crystal; theory; remark; intrinsic activation energy of the surface step, from the adsorbed reactant [eV]
dissociation of adsorbed CH3C(O)CHC(CH2)O into adsorbed CH2C(O)CHC(CH2)O and H on Ru(10-11); r²SCAN+rVV10//rev-vdW-DF2; the same calculation in rev-vdW-DF2 missed its lab check; 0.20
the reaction Mo(CO)3* → Mo(CO)2* + CO* on Mo(321); rev-vdW-DF2; this method missed its lab check; 0.42